{"formula": "Ta2CrRuN2", "sg": "P4mm", "xc": "GGA-PBEsol", "DOS near EF (about ±0.4 eV) [states/eV per atom]": 0.810, "frequency of the highest optical mode at Γ in the computed cell [1/cm]": 618.0, "ΔE_mix vs. P4/nmm TaCrN and P4/nmm TaRuN [meV/atom]": 12.77}
{"formula": "IrCu2Al intermetallic", "sg": "F-43m", "xc": "GGA-PBEsol", "volume per atom [Å^3/atom]": 13}